DFT results

When the band of the Si-O stretch of OH bonded to Si (mixed with the motion of the slab's own bonds; 2 modes per cell) at the reacting site after the step O-H* + Si(nPr)Cl3 → O-SiCl3* + C3H8 on α-cristobalite SiO2(101) with 4.9 single silanols per nm² (1.6 nm² cell) is calculated with r2SCAN+rVV10 (remark: the product may have lower forms), the mean length of the stretching bonds is 1.621 Å, the Cartesian force constant between the bond's two atoms (along the bond) is 27.8 eV/Å² and the share of the named motion in the band is 76 %.